1. PdSe (space group #131): vdW-DF2 density of states N(E) averaged over approximately EF ± 0.2 eV 0.591 states/eV per atom, mean Fermi velocity ⟨vF⟩ 2.111 10⁵ m/s
2. InGaSSe (space group #8): PBE0-1/3 calculated smallest valence-to-conduction band gap at the same k-point 2.352 eV
3. TiNi2 (space group #227): EAM (force field) shear modulus (VRH average) 67.16 GPa, isotropic Young's modulus in the Voigt–Reuss–Hill (VRH) scheme 174.3 GPa, elastic stiffness constant C11 217.2 GPa, elastic stiffness constant C12 106.9 GPa, elastic stiffness constant C44 76.61 GPa, Poisson's ratio νH in the Hill approximation 0.298
4. Ge2SeTe (space group #160), +3% uniaxial deformation along [1-100]: HSE06 hybrid DFT calculated energy band gap 0.5 eV
5. Sc2GaAlN4 (space group #156): HSE06 hybrid DFT calculated energy band gap 4.0 eV
6. Ta2AlCo5 (space group #21): MACE-MPA-0 (machine-learned potential) volume per atom 13 A^3/atom
7. Y6NbSe12 (space group #148): r2SCAN meta-GGA E_form -1.8 eV/atom
8. GaAl2BN4 (space group #82), pressurized to 8 GPa: MS1 calculated energy band gap 3.6 eV